Simulation summary

Boltzmann equation in r²SCAN+rVV10, with Se's mass set to 127.6 gives Mg₃Se₂S (Cc) (temperature: 300, mass of: Se, mass: 127.6) an orientation-averaged phonon thermal conductivity at 300 K from the Boltzmann transport equation using r²SCAN and a modified mass for one element of 9.48 W/(m K), a lattice thermal conductivity along the most conductive direction at 300 K (BTE, r2SCAN, atomic mass of one element changed) of 10.52 W/(m K), a lattice thermal conductivity along the least conductive direction at 300 K (BTE, r2SCAN, one element's atomic mass modified) of 8.51 W/(m K), a r2SCAN-BTE phonon thermal conductivity anisotropy factor (highest/lowest direction) at 300 K after changing the atomic mass of one element of 1.24, a mean phonon thermal conductivity of the isotopically pure crystal at 300 K from the Boltzmann transport equation in r2SCAN, with the mass of one element altered of 10.07 W/(m K) and an average phonon linewidth-to-frequency ratio at 300 K from the r2SCAN Boltzmann transport equation with the mass of one element modified of 0.75 %.

r²SCAN, intrinsic part, bands filled at 300 K predicts that MoP (P-6m2) has a spin Hall conductivity σ_SH from the r2SCAN meta-GGA of 265 ħ/e S/cm and a r2SCAN spin Hall conductivity with spin polarization parallel to the spin current of 89 ħ/e S/cm.

DFT (r2SCAN) gives SnMgAg₂Se₄ (P4̄2m) a K_0 of 49 GPa.

DFT (r2SCAN) predicts that MnGa2 (P4/mmm) has an atomic volume of 16.0 Å^3/atom.